HSE06 predicts that Pb incorporated on the Al sublattice (site 3 of 7) in Al7 As1 P2 Sb4 (R3m) (1/28 substitution) has a calculated energy of the lowest unoccupied state relative to the highest occupied state of 0.000 eV.

r²SCAN gives Ga incorporated on the Zn sublattice in Mn1 O2 S2 Sr2 Zn1 (Cm) (1/4 substitution) a calculated energy of the lowest unoccupied state relative to the highest occupied state of 0.000 eV.

HSE12s predicts that B2 Cu2 O6 Sr1 (I4/mcm) (remark: not the ground state) has a calculated energy of the lowest unoccupied state relative to the highest occupied state of 4.778 eV and a max. atomic spin moment m_s of 0.773 μB.

LDA predicts that Mn incorporated on the In sublattice in In1 Sb1 (P3m1) (1/18 substitution) (remark: doubtful: the moment doesn't fit the electron count, so bands are partly filled on this k-mesh) has a calculated energy of the lowest unoccupied state relative to the highest occupied state of 0.000 eV.